First-principles data

Q: What does HSEsol give for the (11-20) surface of ordered AlP0.5As0.5 (R3m, no. 160) (7.9 Å film)?
A: The calculated smallest valence-to-conduction band gap at the same k-point is 2.188 eV.

Task: estimate the PBEsol result for the (001) surface of CrSb2 (Pnnm) (6.3 Å film) (remark: not the ground state).
Answer: net magnetic moment μ 1.07 μB/atom

Task: estimate the PBEsol result for the (11-20) surface of HgZnSeTe (P3m1, no. 156) (12.9 Å film).
Answer: ionization potential (IP) 5.27 eV

Q: What does r²SCAN give for the (100) surface of BSbO4 (I-4, no. 82) (7.2 Å film)?
A: The surface energy γ is 1.26 J m⁻².